{"formula": "bare Cu(111)", "case": "band of the bend of CH bonded to two C (the 5th highest in wavenumber of 8 such; 2 modes per cell) at the reacting site after the step aniline → NHPh* + H* (aniline dissociates at a bond to H), 0.9 nm² cell", "xc": "rev-vdW-DF2", "remark": "such values missed their lab check in r2SCAN+rVV10; the product may have lower forms", "harmonic wavenumber (intensity-weighted mean) [cm-1]": 937}